Calculated properties

formula, symmetry, system, theory, ionization potential [eV]
Ca2WO5, C2, "(001) surface, 21.5 Å film", r2SCAN, 5.52
CaZrO3 (0001), R-3, 10.1 Å film, LDA, 4.30
pyrite-type FeTe2, Pa-3, "(001) surface, 15.4 Å film", vdW-DF3-opt2, 4.86
RbTlI2 (11-20), R3m, 12.3 Å film, TASK, 5.40